Simulation summary

CaCrO2 (P4/mmm) by PBEsol (remark: not the ground state) → net magnetic moment 0.68 μB/atom
RuPtCoAl3 (P4mm), +3% biaxial strain in the (001) plane by PBEsol → net magnetic moment 0.05 μB/atom
AlIn2Mn5 (I4/mmm) by LDA → net magnetic moment 1.14 μB/atom
FeMn4Ni3 (Pmmm) by vdW-DF2 → net magnetic moment 1.96 μB/atom
KOS2V2 (P4/mmm), -0.8% biaxial strain in the (001) plane by r2SCAN → net magnetic moment 0.00 μB/atom
BiCrPt6 (P4/mmm) by LDA → net magnetic moment 0.42 μB/atom
Fe4IrGa5 (P4/mmm) by PBEsol → net magnetic moment 0.24 μB/atom
corundum-type O3V2, at 6 GPa by PBEsol → net magnetic moment 0.43 μB/atom
Co2Fe2GaIr2Si (P-4m2) by MS-B86bl → net magnetic moment 1.15 μB/atom
Ni7Pt (Cmmm), +2.4% biaxial strain in the (001) plane, other dimensions held by PBEsol → net magnetic moment 0.62 μB/atom
Cd4MnPd5 (P4/mmm), spins ferromagnetic by v2-sregTM → net magnetic moment 0.43 μB/atom
Al2Co4CrNi (R-3m) by r2SCAN → net magnetic moment 0.75 μB/atom